Within DFT-PBEsol, a La atom occupying a Sr lattice site in tetragonal Ba2CaSr (P4/mmm, no. 123) (1 in 8) is found to have a near-Fermi-level density of states (DOS, window half-width ≈ 0.4 eV) of 1.492 states/eV per atom.

Within DFT-r2SCAN, a neutral Te-on-Mn antisite (next to 6 Te and 1 Ti) in Mn2TiCrTe6 (R3) (30-atom cell) is found to have a near-Fermi-level density of states (DOS, window half-width ≈ 0.4 eV) of 0.429 states/eV per atom, an electron spin polarization in an energy window around EF of 13.90 %, a net spin magnetisation per cell of 4.076 μB and a maximum site-projected spin moment of 4.338 μB.

A Zr atom occupying an Al lattice site in cubic Al2Pd (Fm-3m, no. 225) (1 in 16) was studied in AM05, where its near-Fermi-level density of states (DOS, window half-width ≈ 0.4 eV) equals 0.439 states/eV per atom.

Within DFT-PBEsol, Ni substituting for Pd (site 3 of 3) in Pd5Au2Cu (Pbam) (1 in 20) is found to have a near-Fermi-level density of states (DOS, window half-width ≈ 0.4 eV) of 1.121 states/eV per atom, an electron spin polarization in an energy window around EF of -6.31 % and a maximum site-projected spin moment of 0.591 μB.